Within PBEsol+DMFT, a neutral Cu vacancy (VCu) (site 1 of 2) in triclinic Cu3K2Se4O12 (space group P-1, #2) (supercell size: 42 atoms) is found to have a largest long-lived d-shell local moment in the paramagnetic state of 0.895 Bohr magnetons and a largest equal-time local magnetic moment of any d shell of 0.977 Bohr magnetons.

rhombohedral ZnCo3(11-20) (space group R-3m, #166) (d_slab = 3.8 Å) was studied in PBEsol+DMFT, where its largest long-lived d-shell local moment in the paramagnetic state equals 1.297 Bohr magnetons, its largest equal-time local magnetic moment of any d shell equals 1.766 Bohr magnetons and its quasiparticle mass enhancement equals 3.177.